Calculated properties

Crystal & Symmetry & Method & Result \\
\hline
monoclinic Na3NbF7 & Cm, no. 8 & r²SCAN & E_form -3.16 eV atom⁻¹ \\
monoclinic Sr2Ir3Zn2 & C2/m, no. 12 & r²SCAN & Ir 5d orbital occupancy per atom 8.3; occupied Ir 5d band centre relative to E_F -2.74 eV; Zn 3d orbital occupancy per atom 10; occupied Zn 3d band centre relative to E_F -7.22 eV \\
tetragonal MgNiRh2 & P4/mmm, no. 123 & HSE & calculated energy gap 0.00 eV \\
trigonal La2H2TeSe & P-3m1, no. 164 & r2SCAN shifted to the HSE06 gap & n(E ⊥ c) at 589 nm 2.95; refractive index along the c axis at 589 nm 3.00 \\
hexagonal Ti4SnP2S & P-6m2, no. 187 & r²SCAN & ħω_p 3.20 eV; square root of the mean-square Fermi velocity 3.17 ×10⁵ m/s; product of electrical resistivity ρ and carrier mean free path λ 16.4 ×10⁻¹⁶ Ω m²; ω_p,min 2.23 eV; Drude plasma energy (maximum over directions) 3.59 eV; figure of merit ρλ along the optimal transport axis 13.5 ×10⁻¹⁶ Ω m² \\
cubic ytterbium hexaboride & Pm-3m, no. 221 & r²SCAN & B–B nearest-neighbor distance 1.65 angstrom; d_NN(Yb–B) 3.02 angstrom \\
triclinic sodium orthostannate & P-1, no. 2 & r²SCAN & stiffness matrix element C11 92.3 GPa; stiffness matrix element C12 32.8 GPa; stiffness matrix element C13 36.8 GPa; stiffness matrix element C22 98.6 GPa; stiffness matrix element C23 33.1 GPa; stiffness matrix element C33 89.4 GPa \\
Sc6Ir5Ge & Immm & r²SCAN & unscreened Drude plasma energy 3.61 eV; unscreened plasma energy (minimum over polarisation directions) 3.40 eV; lowest plasmon energy 13.25 eV; LSPR quality factor −ε′/ε″ (λ = 633 nm) 0.63; solar absorptance at zero transmittance 38 %; visible light transmittance of a 10 nm film 43 % \\